First-principles data

formula; symmetry; system; theory; result
monoclinic Cu3Ag2Au2; No. 12; -; DFT-r2SCAN; "ε″ (interband, 3 eV) 6.5; ε″ (interband, 5 eV) 4.6"
Ti4W2C3P3; C2/c; -; DFT-r2SCAN; "optical dielectric constant (real part, 633 nm) 4.0; imaginary dielectric function ε_2(633 nm) 22"
HfCoCuSn; F-43m; -; DFT-r2SCAN; "ratio of bulk to shear moduli (K/G) 3.13; longitudinal wave velocity 4.37 km/s; shear wave velocity 2.07 km/s; v_m 2.33 km/s; characteristic Debye temperature Θ 278 K; minimum lattice thermal conductivity κ_min 0.76 W m-1 K-1"
orthorhombic Pu3O8; No. 63; -; DFT-r2SCAN; closest Pu–O contact distance 1.85 Å
monoclinic C6H9N2O5P; No. 9; -; r²SCAN+rVV10; E_f -0.71 eV/atom
hexagonal CaRh6Sb3As; No. 187; -; DFT-r2SCAN; "ε″ (interband, 0.5 eV) 31; ε″ (interband, 0.75 eV) 25; ε″ (interband, 1 eV) 21; ε″ (interband, 1.25 eV) 25; ε″ (interband, 1.5 eV) 21; ε″ (interband, 2 eV) 20"
cubic NbFeRuSn; No. 216; Ru-99 Mossbauer data; DFT-r2SCAN; "Ru Mössbauer shift δ (w.r.t. Ru metal) -0.34 mm/s; electric quadrupole interaction parameter eQV_zz for ruthenium -0.08 mm/s; V_zz at the Ru nucleus -1.09 ×10²¹ V/m²; η_Q(Ru) 0.00"
tetragonal Cs3PaF8; No. 139; -; r²SCAN shifted to the HSE06 gap; "optical absorption edge at 1 μm⁻¹ (direct transitions only) 6.79 eV; calculated optical absorption onset relative to E_g 0.03 eV; optical absorption edge at 10 μm⁻¹ (direct transitions only) 6.97 eV; direct absorption coefficient at 589 nm 0.00 per μm; ideal solar cell efficiency η (thickness L = 0.5 μm, direct absorption) 0.0 %"